Calculated properties

DFT-HSE06 gives NaO6Si2Ti (space group No. 15) a computed minimum direct band gap of 2.82 eV.